Simulation summary

- 1T-hafnium diselenide in #164, two-dimensional crystal, 4L: PBE+rVV10L ionization energy 5.45 eV
- (100) AlGaN2 surface in #31, film 6.3 angstroms in thickness: DFT (PBE) ionization energy 5.84 eV
- Bi2Sb2SeTe5, sheet: hybrid DFT (HSE06) (remark: doubtful) ionization energy 5.44 eV
- (110) LaLuN2 surface in #123, film 12.4 angstroms in thickness: HSE03 (remark: doubtful: the k-points may have missed a band edge, or a crossing of bands) ionization energy 2.72 eV